Calculations on orthorhombic KSe$_{2}$ (Fmmm, orthorhombic) with r²SCAN+rVV10 yield an atomic volume of 30.4 Å³ per atom. Calculations on a (110)-oriented tetragonal Mg$_{2}$GeTe$_{4}$ surface (I$\bar{4}$, tetragonal) with r²SCAN+rVV10 yield a surface energy σ of 0.56 J m-2. With r²SCAN+rVV10, we obtain for orthorhombic Sr$_{4}$(CN$_{2}$)N$_{2}$ (Pnma, orthorhombic) a formation energy per atom of -0.89 eV per atom. With r2SCAN meta-GGA, we obtain for Zr10NiSnSb4 (I422) a formation energy per atom of -0.70 eV per atom.